Calculated properties

formula; space group; system; functional; remark; result; lab value
NiAs-type MgSe; P6₃/mmc, no. 194; -; HSE06; -; computed bandgap energy 3.36 eV; MgSe (zinc blende, F-43m): band gap 4.05 eV (300 K)
In₄Ga₃P₃As₄; R3m, no. 160; -; r²SCAN; -; "lattice parameter a 4.123 Å; cell length c 70.96 Å; ρ_calc 5.061 g/cm^3; avg. NN distance rNN 2.481 Å"; -
ilmenite-type MnNiO₃; -; -2% biaxial strain in the (0001) plane; ωB97X; -; maximum site-projected spin moment 2.816 μB; unstrained MnNiO3 (R-3): ordered moment 2.2 μB (for Mn, neutron diffraction)
YIn₂GaO₆; P6̄m2, no. 187; -; HSE06; -; computed Eg (direct) 3.276 eV; -
Sc₃PdGa₃Ge₂; P6̄2m, no. 189; -; PBEsol; -; "density of states N(E) averaged over approximately EF ± 0.2 eV 0.459 states/eV per atom; VRH shear modulus G 46.97 GPa; Hill-averaged Young's modulus 122.4 GPa; elastic constant C11 144.6 GPa; elastic constant C12 90.94 GPa; elastic constant C13 70.20 GPa"; -
ZnNiH₃; Pm3̄m, no. 221; -; PBEsol; -; density of states N(E) averaged over approximately EF ± 0.2 eV 0.281 states/eV per atom; -
SrPdH₄; Immm, no. 71; +1.5% shear strain between [001] and [100]; HSEsol; without LO-TO splitting; highest optical phonon frequency at Γ 1989 cm^-1; -
CsLiAg₂Br₄; I222, no. 23; -; HSE06; -; highest zone-center phonon frequency of the computed cell 287.4 cm^-1; -
CdInGaSe₂Te₂; C2, no. 5; -1.2% uniaxial strain along [001]; r2SCAN+SOC; -; average volume per atom 31.4 Å³/atom; -
CoPdNi₂; R3m, no. 160; -; PET-OMat-S (machine-learned potential); -; lowest zone-centre optic mode frequency (negative when imaginary) 77.40 cm^-1; -
MgNb2O6; P21/c; -; HLE17; doubtful; directional harmonic mean hole mass ⟨1/mh*⟩⁻¹ 3.851 m₀; -
In₄Al₂NSb₂As₃; Pm, no. 6; -; r²SCAN; -; "mean interatomic distance between antimony and its 4 nearest neighbouring atoms 2.707 Å; mean interatomic distance between arsenic and its 4 nearest neighbouring atoms 2.597 Å"; -
Zn5S4Se; R3m; -; HSE06; -; computed Eg (direct) 2.662 eV; -
HfVNi₂Ge₄; P4mm, no. 99; on the lattice of HfTiNi2Ge4; PBEsol+DMFT; -; computed bandgap energy 0.00 eV; -
Mg4AuIn; I422; -; AM05+SOC; -; density of states N(E) averaged over approximately EF ± 0.2 eV 0.367 states/eV per atom; -
TiMoS₄; R3m, no. 160; -; r2SCAN+D3(BJ); -; average volume per atom 18.3 Å³/atom; -